compound & symmetry & system & functional & remark & result \\
\hline
In$_2$Sc$_6$N & No. 225 & (111) face, t$_{film}$ = 10.3 Å & DFT-LDA & - & N(E) within ~0.2 eV of E$_F$ 1.197 states/eV per atom \\
Sn$_3$AuSb & No. 14 & (001) face, t$_{film}$ = 17.8 Å & DFT-LDA & doubtful & N(E) within ~0.2 eV of E$_F$ 0.462 states/eV per atom \\
Ba5Ag & P4/mmm & - & BEEF-vdW & - & N(E) within ~0.2 eV of E$_F$ 1.450 states/eV per atom \\
Pd$_3$Rh$_2$ & - & film, in (0001) orientation,, thickness ≈ 11 Å, indexed as {111} in the underlying cubic cell, Ru substituted for the outermost Rh & MS1 & - & N(E) within ~0.2 eV of E$_F$ 1.336 states/eV per atom \\
V$_2$Nb$_4$C$_3$ & - & film, in (10-10) orientation,, film thickness ca. 9 Å, Miller–Bravais indices {11-20} in the underlying hexagonal lattice & GGA-PBEsol & - & N(E) within ~0.2 eV of E$_F$ 0.690 states/eV per atom \\
Ir$_3$Sc$_2$Y & No. 123 & - & DFT-LDA & doubtful & N(E) within ~0.2 eV of E$_F$ 0.298 states/eV per atom \\
Nb4AgSnC2 & P-6m2 & (11-20) surface, 6.3 Å film & r2SCAN+D3(BJ) & - & N(E) within ~0.2 eV of E$_F$ 0.616 states/eV per atom \\
IrCaP & - & film, in (100) orientation,, about 8 Å thick, orientation given in the ordered crystal's axes, with barium in place of the outermost calcium & GGA-PBEsol & - & N(E) within ~0.2 eV of E$_F$ 0.477 states/eV per atom; near-E$_F$ spin polarization 8.38 %; highest spin magnetic moment among all atomic sites 0.011 μ_B \\
FeIr2Pd & R-3m & (11-20) surface, 5.4 Å film & vdW-DF & - & N(E) within ~0.2 eV of E$_F$ 1.239 states/eV per atom; near-E$_F$ spin polarization -3.24 %; highest spin magnetic moment among all atomic sites 2.841 μ_B \\
TaHfSi & No. 129 & - & HISS & - & N(E) within ~0.2 eV of E$_F$ 0.277 states/eV per atom \\
PtTa & No. 63 & (010) face, t$_{film}$ = 10.4 Å & GGA-PBEsol & - & N(E) within ~0.2 eV of E$_F$ 0.894 states/eV per atom \\
ScPd2Cu & I4/mmm & (100) surface, 4.0 Å film & BEEF-vdW & - & N(E) within ~0.2 eV of E$_F$ 0.646 states/eV per atom \\
CoZrHfAs & No. 11 & (001) face, t$_{film}$ = 14.0 Å & mBEEF & - & N(E) within ~0.2 eV of E$_F$ 0.846 states/eV per atom \\
GaMnGe & No. 139 & (001) face, t$_{film}$ = 5.7 Å & rVV10+SOC & - & N(E) within ~0.2 eV of E$_F$ 0.812 states/eV per atom; highest spin magnetic moment among all atomic sites 2.054 μ_B; maximum on-site orbital magnetic moment (absolute value) 0.014 μ_B \\
IrLaGe & No. 198 & (001) face, t$_{film}$ = 12.9 Å & GGA-PBEsol & - & N(E) within ~0.2 eV of E$_F$ 0.545 states/eV per atom \\
Zn$_6$Au$_2$Pd & No. 12 & (100) face, t$_{film}$ = 8.3 Å & HSE & doubtful & N(E) within ~0.2 eV of E$_F$ 0.296 states/eV per atom \\